DFT results

rev-vdW-DF2 run on the transition state for diffusion of H into the Ir(111) surface, 1.7 H atoms/nm², between its most stable site on the surface and that up to 2.15 Å deep finished: maximum displacement of the host atoms = 0.38 angstrom, host strain energy E_strain = 0.66 eV
rev-vdW-DF2 run on transition state of nitrogen in-diffusion at the silicon-terminated NiSi2(111) surface, 2.0 N/nm², most stable surface site ↔ most stable subsurface site within the top 2.58 Å finished: maximum displacement of the host atoms = 0.57 angstrom, host strain energy E_strain = 1.78 eV